Simulation summary

With PET-MAD-S 1.6 (machine-learned potential), we obtain for MgB2SiO6 in R-3, no. 148 an elastic constant C44 of 78.33 GPa, a Poisson's ratio (Hill average) of 0.217, a longitudinal speed of sound in a polycrystal of 9.777 km/s, a transverse speed of sound in a polycrystal of 5.880 km/s and an elastic Debye temperature of 960.0 K. With PET-OMAD-S+D3(BJ) (machine-learned potential), we obtain for In7As2Sb5 in R3m, no. 160 an elastic constant C44 of 18.38 GPa, a Poisson's ratio (Hill average) of 0.311, a Vickers hardness (empirical estimate) of 3.159 GPa, a longitudinal speed of sound in a polycrystal of 3.605 km/s, a transverse speed of sound in a polycrystal of 1.889 km/s and an elastic Debye temperature of 198.9 K. With PET-OMAD-S (machine-learned potential), we obtain for intermetallic SrPt3Ga4 in P4/mmm, no. 123 an elastic constant C44 of 28.88 GPa, a Poisson's ratio (Hill average) of 0.405, a longitudinal speed of sound in a polycrystal of 3.530 km/s, a transverse speed of sound in a polycrystal of 1.409 km/s and an elastic Debye temperature of 178.6 K. Calculations on intermetallic CrRh4CuGa2 in P4/mmm, no. 123 with PET-OMat-S (machine-learned potential) yield an elastic constant C44 of 110.6 GPa, a Poisson's ratio (Hill average) of 0.339, a longitudinal speed of sound in a polycrystal of 5.305 km/s, a transverse speed of sound in a polycrystal of 2.620 km/s and an elastic Debye temperature of 366.7 K. With LDA, we obtain for Tl2Ga2STe3 in P3m1 an elastic constant C44 of 8.82 GPa and a Poisson's ratio (Hill average) of 0.285. Calculations on Mg2Pt4Ag2B in I4/mmm with PET-OMAD-S (machine-learned potential) yield an elastic constant C44 of 23.92 GPa, a Poisson's ratio (Hill average) of 0.399, a longitudinal speed of sound in a polycrystal of 3.928 km/s, a transverse speed of sound in a polycrystal of 1.613 km/s and an elastic Debye temperature of 220.6 K. Calculations on Sr2AgO2Cl in R-3m, no. 166 with PET-MAD-S 1.6 (machine-learned potential) yield an elastic constant C44 of 15.68 GPa, a Poisson's ratio (Hill average) of 0.344, a longitudinal speed of sound in a polycrystal of 4.294 km/s, a transverse speed of sound in a polycrystal of 2.097 km/s and an elastic Debye temperature of 249.4 K. Calculations on intermetallic NbPtIn in F-43m, no. 216 with PBEsol yield an elastic constant C44 of 72.86 GPa, a Poisson's ratio (Hill average) of 0.326, a longitudinal speed of sound in a polycrystal of 4.757 km/s, a transverse speed of sound in a polycrystal of 2.418 km/s and an elastic Debye temperature of 298.3 K. Calculations on cadmium lead telluride (CdPbTe2) in R-3m, no. 166 with r2SCAN yield an elastic constant C44 of 22.04 GPa, a Poisson's ratio (Hill average) of 0.318, a longitudinal speed of sound in a polycrystal of 3.124 km/s, a transverse speed of sound in a polycrystal of 1.614 km/s and an elastic Debye temperature of 170.5 K. Calculations on MgCdZn3O5 in R3m with MACE-MPA-0+D3(BJ) (machine-learned potential) yield an elastic constant C44 of 25.32 GPa, a Poisson's ratio (Hill average) of 0.374, a longitudinal speed of sound in a polycrystal of 5.577 km/s, a transverse speed of sound in a polycrystal of 2.498 km/s and an elastic Debye temperature of 357.7 K. Calculations on Rb6OPo2 in P-3m1, no. 164 with PET-MAD-S 1.6 (machine-learned potential) yield an elastic constant C44 of 1.32 GPa, a Poisson's ratio (Hill average) of 0.355, a longitudinal speed of sound in a polycrystal of 2.068 km/s, a transverse speed of sound in a polycrystal of 0.981 km/s and an elastic Debye temperature of 97.28 K. With PET-OMat-S (machine-learned potential), we obtain for BaCdS2 in R-3m an elastic constant C44 of 1.32 GPa and a Poisson's ratio (Hill average) of 0.417. Calculations on NbWHfC3 in P3m1 with PET-MAD-S 1.6 (machine-learned potential) yield an elastic constant C44 of 65.67 GPa, a Poisson's ratio (Hill average) of 0.342, a longitudinal speed of sound in a polycrystal of 5.525 km/s, a transverse speed of sound in a polycrystal of 2.707 km/s and an elastic Debye temperature of 374.1 K. Calculations on intermetallic WMo2Mn in F-43m, no. 216 with vdW-DF3-opt2 yield an elastic constant C44 of 111.3 GPa, a Poisson's ratio (Hill average) of 0.316, a longitudinal speed of sound in a polycrystal of 5.939 km/s, a transverse speed of sound in a polycrystal of 3.081 km/s and an elastic Debye temperature of 422.0 K. Calculations on intermetallic Ti6AgGa in P-6m2, no. 187 with PBEsol yield an elastic constant C44 of 42.88 GPa, a Poisson's ratio (Hill average) of 0.344, a longitudinal speed of sound in a polycrystal of 5.565 km/s, a transverse speed of sound in a polycrystal of 2.713 km/s and an elastic Debye temperature of 359.0 K. Calculations on ordered In0.2Al0.8As0.2Sb0.8 in R3m, no. 160 with PET-OMat-S (machine-learned potential) yield an elastic constant C44 of 23.65 GPa, a Poisson's ratio (Hill average) of 0.269, a Vickers hardness (empirical estimate) of 3.965 GPa, a longitudinal speed of sound in a polycrystal of 4.372 km/s, a transverse speed of sound in a polycrystal of 2.459 km/s and an elastic Debye temperature of 262.1 K.